Computed values

At the DFT (r2SCAN) level, the 193Ir Mössbauer spectrum of tetragonal Nb2IrPd intermetallic (#123) shows an Ir isomer shift relative to Ir metal of 1.23 mm/s.

According to DFT (r2SCAN), tetragonal lanthanum platinum gold silicide (La2Pt3AuSi4) (#115) has a C11 of 238 GPa, a C12 of 79.2 GPa, a C13 of 114 GPa, a C33 of 229 GPa, a C44 of 77.9 GPa and a C66 of 41.1 GPa.